Simulation summary

According to r2SCAN, a N4 Sc4 Zr1(1 0 -2) slab in No. 12 has a work function of 2.62 eV.
At the r²SCAN+rVV10 level, Cd2 I1 Sb3 in No. 15 shows a density of 6.02 g/cm³, an energy above competing phases of -5 meV/atom and a cohesive energy of 2.31 eV/atom.